First-principles data

Crystal, Symmetry, Theory, Largest spin moment on one atom [μB]
V2NiBaO7, "Pmmn, orthorhombic", r²SCAN, 1.710
Ag3GdSi2, "P6/mmm, hexagonal", PBEsol, 6.868